Calculated properties

We ran r2SCAN on an O atom (bonded to 4 In; 3.84 Å from the defect) at an O vacancy holding one H (charge -1; as H on metal; the missing O was bonded to 4 In; nearest metals In at 1.9 Å, In at 2.0 Å, In at 2.3 Å, In at 2.9 Å and Zn at 3.7 Å) in amorphous indium-zinc oxide (5:1 In:Zn) (remark: such values missed their lab check; a learned potential made the glass; it may ionize in a larger cell; metals trap two of the electrons, and in HSE06 such forms are almost never as stable as charge +1) and found that its quadrupole coupling C_Q of ¹⁷O is -1.42 MHz and its field-gradient asymmetry η is 0.13.

We ran LAK on r²SCAN geometries on an O atom (bonded to 2 Ga and 1 Zn; 3.28 Å from the defect) at an O vacancy holding one H (charge +1; as H on metal; the missing O was bonded to 2 Ga and 1 Zn; nearest metals Ga at 1.6 Å, Zn at 2.6 Å, Ga at 2.7 Å, Ga at 2.9 Å and Ga at 3.1 Å) in amorphous multicomponent oxide with In, Ga and Zn cations in a mole ratio of 1:2:1 (remark: such values missed their lab check; a learned potential made the glass) and found that its quadrupole coupling C_Q of ¹⁷O is 5.16 MHz.

We ran LAK on r²SCAN geometries on an O atom (bonded to 1 Ga and 3 Zn; 3.18 Å from the defect) at an O vacancy holding one H (charge -1; as H on metal; the missing O was bonded to 2 Ga and 2 Zn; nearest metals Ga at 1.1 Å, Ga at 1.7 Å, Zn at 2.3 Å, Zn at 2.4 Å and Zn at 3.5 Å) in amorphous Ga-Zn oxide (Ga:Zn = 1:1) (remark: such values missed their lab check; a learned potential made the glass; metals trap two of the electrons) and found that its quadrupole coupling C_Q of ¹⁷O is -2.01 MHz.

When an O atom (bonded to 4 Zn at 1.92 to 2.04 Å) in amorphous indium-zinc oxide (1:2 In:Zn) (no defects, quench #6) is calculated with r²SCAN with semicore states (remark: such values missed their lab check; a learned potential made the glass), the quadrupole coupling C_Q of ¹⁷O is 4.66 MHz.

We ran r2SCAN on an O atom (bonded to 3 In and 1 Zn; 3.00 Å from the defect) at an O vacancy (charge 0; the missing O was bonded to 3 In; nearest metals In at 1.7 Å, In at 2.1 Å, In at 2.5 Å, In at 3.1 Å and In at 3.1 Å) in amorphous multicomponent oxide with In, Ga and Zn cations in a mole ratio of 4:1:1 (remark: such values missed their lab check; a learned potential made the glass; it may ionize in a larger cell; the sign means little, as η is near 1) and found that its quadrupole coupling C_Q of ¹⁷O is 2.46 MHz and its field-gradient asymmetry η is 0.99.

We ran LAK on r²SCAN geometries on an O atom (bonded to 2 In and 1 Zn; 2.99 Å from the defect) at an O vacancy holding one H (charge +1; as H on metal; the missing O was bonded to 2 In and 2 Zn; nearest metals Zn at 2.2 Å, Zn at 2.3 Å, In at 2.3 Å, In at 2.6 Å and In at 3.0 Å) in amorphous indium-zinc oxide (2:1 In:Zn) (remark: such values missed their lab check; a learned potential made the glass) and found that its quadrupole coupling C_Q of ¹⁷O is 4.80 MHz.

When an O atom (bonded to 2 In and 1 Ga; 3.79 Å from the defect) at interstitial H (charge +1; as a hydroxyl; nearest metals In at 2.5 Å, Ga at 2.5 Å, Ga at 2.7 Å, Ga at 3.1 Å and Ga at 3.1 Å) in amorphous indium-gallium oxide (1:1 In:Ga) is calculated with r2SCAN (remark: such values missed their lab check; a learned potential made the glass; includes a lasting rearrangement of the glass), the quadrupole coupling C_Q of ¹⁷O is 4.82 MHz and the field-gradient asymmetry η is 0.62.

When an O atom (bonded to 1 In and 2 Ga; 2.94 Å from the defect) at an O vacancy with one H 2.2 Å away (charge -1; as H on metal; the missing O was bonded to 3 Ga; the metals nearest to the vacant site are Ga at 1.5 Å, Ga at 1.6 Å, Ga at 2.2 Å, In at 3.2 Å and Ga at 3.4 Å) in amorphous indium-gallium oxide (1:5 In:Ga) is calculated with r2SCAN (remark: such values missed their lab check; a learned potential made the glass; metals trap two of the electrons, and in HSE06 such forms are almost never as stable as charge +1; the sign means little, as η is near 1), the quadrupole coupling C_Q of ¹⁷O is 5.35 MHz and the field-gradient asymmetry η is 0.93.

We ran LAK on r²SCAN geometries on an O atom (bonded to 3 In and 1 Ga; 2.98 Å from the defect) at an O vacancy (charge 0; the missing O was bonded to 2 In and 2 Ga; nearest metals Ga at 1.5 Å, Ga at 1.7 Å, In at 2.5 Å, In at 2.7 Å and In at 3.6 Å) in amorphous indium-gallium oxide (3:1 In:Ga) (remark: such values missed their lab check; a learned potential made the glass) and found that its quadrupole coupling C_Q of ¹⁷O is 1.86 MHz.

When an O atom (bonded to 1 Ga and 3 Zn at 1.87 to 2.12 Å) in amorphous Ga-Zn oxide (Ga:Zn = 1:2) (defect-free, quenched sample 4) is calculated with r²SCAN with semicore states (remark: such values missed their lab check; a learned potential made the glass; the sign means little, as η is near 1), the quadrupole coupling C_Q of ¹⁷O is 5.29 MHz.

We ran r²SCAN with semicore states on an O atom (bonded to 3 Ga at 1.87 to 1.93 Å) (the higher in coupling of 2 such) in amorphous Ga-Zn oxide (Ga:Zn = 2:1) (defect-free, quenched sample 6) (remark: such values missed their lab check; a learned potential made the glass) and found that its quadrupole coupling C_Q of ¹⁷O is 6.00 MHz.

We ran r²SCAN with semicore states on an O atom (bonded to 1 In, 1 Ga and 1 Zn at 1.90 to 2.09 Å) in amorphous multicomponent oxide with In, Ga and Zn cations in a mole ratio of 2:3:1 (no defects, quench #6) (remark: such values missed their lab check; a learned potential made the glass) and found that its quadrupole coupling C_Q of ¹⁷O is 3.73 MHz.

When an O atom (bonded to 3 Ga and 1 Zn; 2.95 Å from the defect) at an O vacancy (charge 0; the missing O was bonded to 2 Ga; nearest metals Ga at 1.7 Å, Ga at 1.7 Å, Zn at 2.7 Å, Ga at 2.9 Å and Zn at 3.1 Å) in amorphous multicomponent oxide with In, Ga and Zn cations in a mole ratio of 1:4:1 is calculated with LAK on r²SCAN geometries (remark: such values missed their lab check; a learned potential made the glass; the sign means little, as η is near 1), the quadrupole coupling C_Q of ¹⁷O is 1.61 MHz.

When an O atom (bonded to 1 In and 2 Ga; 3.08 Å from the defect) at an O vacancy holding one H (charge +1; as H on metal; the missing O was bonded to 2 Ga; nearest metals Ga at 1.8 Å, Ga at 2.0 Å, Ga at 2.7 Å, In at 3.3 Å and In at 3.6 Å) in amorphous In-Ga oxide (In:Ga = 1:2) is calculated with r2SCAN (remark: such values missed their lab check; a learned potential made the glass), the quadrupole coupling C_Q of ¹⁷O is 5.31 MHz and the field-gradient asymmetry η is 0.43.

We ran r²SCAN with semicore states on an O atom (bonded to 1 Ga and 3 Zn at 1.83 to 2.46 Å) in amorphous multicomponent oxide with In, Ga and Zn cations in a mole ratio of 1:1:4 (no defects, quench #6) (remark: such values missed their lab check; a learned potential made the glass) and found that its quadrupole coupling C_Q of ¹⁷O is 4.26 MHz.

When an O atom (of a hydroxyl; neighbours Zn at 1.98 Å (which has 4 O), Zn at 2.15 Å (4 O), In at 2.16 Å (5 O); H at 0.979 Å; 0.98 Å from the defect) at interstitial H (charge -1; as a hydroxyl; nearest metals Zn at 2.3 Å, Zn at 2.4 Å, Zn at 2.5 Å, In at 2.9 Å and Zn at 2.9 Å) in amorphous multicomponent oxide with In, Ga and Zn cations in a mole ratio of 5:1:6 is calculated with r2SCAN (remark: such values missed their lab check; a learned potential made the glass; it may ionize in a larger cell; metals trap two of the electrons, and in HSE06 such forms are almost never as stable as charge +1; includes a lasting rearrangement of the glass), the quadrupole coupling C_Q of ¹⁷O is -5.65 MHz and the field-gradient asymmetry η is 0.66.

When an O atom (bonded to 2 Ga and 1 Zn; to 2 Ga and 2 Zn without the defect; 2.47 Å from the defect) at an O vacancy (charge 0; the missing O was bonded to 1 Ga and 3 Zn; nearest metals Ga at 1.6 Å, Zn at 1.6 Å, Zn at 2.1 Å, Zn at 2.4 Å and Ga at 3.4 Å) in amorphous In-Ga-Zn oxide (In:Ga:Zn = 1:3:6) is calculated with r2SCAN (remark: such values missed their lab check; a learned potential made the glass; the sign means little, as η is near 1), the quadrupole coupling C_Q of ¹⁷O is -3.41 MHz and the field-gradient asymmetry η is 0.93.

When an O atom (neighbours Zn at 1.89 Å (which has 4 O), In at 2.02 Å (4 O), In at 2.11 Å (5 O); 3.56 Å from the defect) at an O vacancy holding one H (charge +1; as H on metal; the missing O was bonded to 1 In, 2 Ga and 1 Zn; nearest metals Ga at 1.8 Å, In at 2.0 Å, Ga at 2.6 Å, Zn at 3.1 Å and Ga at 3.2 Å) in amorphous In-Ga-Zn oxide (In:Ga:Zn = 3:2:1) is calculated with r2SCAN (remark: such values missed their lab check; a learned potential made the glass), the quadrupole coupling C_Q of ¹⁷O is 4.31 MHz and the field-gradient asymmetry η is 0.68.

We ran LAK on r²SCAN geometries on an O atom (of a hydroxyl; neighbours In at 2.15 Å (which has 5 O), In at 2.20 Å (6 O); H at 0.983 Å; 0.98 Å from the defect) at an O vacancy holding two H (charge 0; as one H on metal and a hydroxyl; the missing O was bonded to 3 In; nearest metals In at 2.0 Å, In at 2.2 Å, In at 2.3 Å, Zn at 3.0 Å and In at 3.2 Å) in amorphous InGaZnO4 (remark: such values missed their lab check; a learned potential made the glass; includes a lasting rearrangement of the glass; the sign means little, as η is near 1) and found that its quadrupole coupling C_Q of ¹⁷O is -4.92 MHz and its field-gradient asymmetry η is 0.89.

We ran r2SCAN on an O atom (bonded to 3 In; 2.68 Å from the defect) at an O vacancy holding one H (charge +1; as H on metal; the missing O was bonded to 4 In; nearest metals In at 2.1 Å, In at 2.3 Å, In at 2.3 Å, In at 2.5 Å and In at 3.1 Å) in amorphous multicomponent oxide with In, Ga and Zn cations in a mole ratio of 3:1:1 (remark: such values missed their lab check; a learned potential made the glass) and found that its quadrupole coupling C_Q of ¹⁷O is 5.86 MHz and its field-gradient asymmetry η is 0.17.

We ran r²SCAN with semicore states on an O atom (bonded to 3 In and 1 Ga at 1.96 to 2.19 Å) in amorphous indium-gallium oxide (2:1 In:Ga) (no defects, quench #4) (remark: such values missed their lab check; a learned potential made the glass) and found that its quadrupole coupling C_Q of ¹⁷O is 1.79 MHz.

When an O atom (bonded to 2 In, 1 Ga and 1 Zn; 3.99 Å from the defect) at an O vacancy holding one H (charge +1; as H on metal; the missing O was bonded to 3 In; nearest metals In at 2.1 Å, In at 2.2 Å, In at 2.6 Å, Ga at 2.7 Å and Ga at 3.2 Å) in amorphous multicomponent oxide with In, Ga and Zn cations in a mole ratio of 2:1:3 is calculated with LAK on r²SCAN geometries (remark: such values missed their lab check; a learned potential made the glass; the sign means little, as η is near 1), the quadrupole coupling C_Q of ¹⁷O is 1.66 MHz.

We ran LAK on r²SCAN geometries on an O atom (bonded to 2 In and 2 Ga; 3.11 Å from the defect) at an O vacancy (charge +2; the missing O was bonded to 2 In, 1 Ga and 1 Zn; nearest metals In at 2.1 Å, Ga at 2.4 Å, In at 2.7 Å, Zn at 2.7 Å and In at 3.5 Å) in amorphous multicomponent oxide with In, Ga and Zn cations in a mole ratio of 2:1:1 (remark: such values missed their lab check; a learned potential made the glass) and found that its quadrupole coupling C_Q of ¹⁷O is 3.24 MHz.

When an O atom (bonded to 1 In, 2 Ga and 1 Zn; 3.58 Å from the defect) at interstitial H (charge +1; as a hydroxyl; nearest metals Ga at 2.5 Å, Ga at 2.5 Å, Ga at 3.3 Å, Zn at 3.4 Å and Ga at 3.5 Å) in amorphous multicomponent oxide with In, Ga and Zn cations in a mole ratio of 1:3:2 is calculated with r2SCAN (remark: such values missed their lab check; a learned potential made the glass), the quadrupole coupling C_Q of ¹⁷O is 3.00 MHz and the field-gradient asymmetry η is 0.40.

When an O atom (bonded to 2 Ga and 1 Zn; 2.81 Å from the defect) at interstitial H (charge -1; as H on metal; nearest metals Ga at 1.5 Å, Zn at 2.1 Å, Ga at 2.5 Å, Ga at 2.8 Å and Ga at 2.9 Å) in amorphous Ga-Zn oxide (Ga:Zn = 5:1) is calculated with LAK on r²SCAN geometries (remark: such values missed their lab check; a learned potential made the glass; usually not the lowest form at this charge), the quadrupole coupling C_Q of ¹⁷O is 5.59 MHz.

We ran LAK on r²SCAN geometries on an O atom (bonded to 3 In and 1 Zn; 2.93 Å from the defect) at an O vacancy holding two H (charge +2; as one H on metal and a hydroxyl; the missing O was bonded to 2 In and 2 Zn; nearest metals Zn at 1.9 Å, In at 2.1 Å, Zn at 2.6 Å, In at 3.0 Å and In at 3.6 Å) in amorphous In-Zn oxide (In:Zn = 1:1) (remark: such values missed their lab check; a learned potential made the glass) and found that its quadrupole coupling C_Q of ¹⁷O is -2.14 MHz.

When an O atom (bonded to 4 Zn; 2.62 Å from the defect) at interstitial H (charge -1; as H on metal; nearest metals Zn at 1.6 Å, In at 1.9 Å, Zn at 2.2 Å, Zn at 3.1 Å and In at 3.2 Å) in amorphous indium-zinc oxide (1:5 In:Zn) is calculated with LAK on r²SCAN geometries (remark: such values missed their lab check; a learned potential made the glass; usually not the lowest form at this charge; includes a lasting rearrangement of the glass; the sign means little, as η is near 1), the quadrupole coupling C_Q of ¹⁷O is -2.34 MHz.

When an O atom (bonded to 2 In, 1 Ga and 1 Zn; 3.22 Å from the defect) at an O vacancy with one H 2.2 Å away (charge -1; as H on metal; the missing O was bonded to 3 In and 1 Ga; the metals nearest to the vacant site are Ga at 1.6 Å, In at 2.2 Å, In at 2.5 Å, In at 2.5 Å and Ga at 3.4 Å) in amorphous In-Ga-Zn oxide (In:Ga:Zn = 2:1:2) is calculated with LAK on r²SCAN geometries (remark: such values missed their lab check; a learned potential made the glass; it may ionize in a larger cell; metals trap two of the electrons, and in HSE06 such forms are almost never as stable as charge +1), the quadrupole coupling C_Q of ¹⁷O is 2.86 MHz.

When an O atom (bonded to 1 Ga and 3 Zn; 2.75 Å from the defect) at an O vacancy (charge 0; the missing O was bonded to 1 Ga and 2 Zn; nearest metals Ga at 1.5 Å, Zn at 1.5 Å, Zn at 2.2 Å, Zn at 3.2 Å and Zn at 3.6 Å) in amorphous Ga-Zn oxide (Ga:Zn = 1:5) is calculated with LAK on r²SCAN geometries (remark: such values missed their lab check; a learned potential made the glass), the quadrupole coupling C_Q of ¹⁷O is 2.17 MHz.